Simulation summary

Task: estimate the r2SCAN result for interstitial palladium diffusion in Ta (Im-3m, cubic).
Answer: net atomic charge of Pd from Bader analysis, lowest-energy state -1.48 e, local magnetic moment on Pd in the most stable configuration 0 Bohr magnetons, relaxation volume in the lowest-energy state 23.8 Å3 and closest Pd-Ta contact in the lowest-energy structure 2.33 angstrom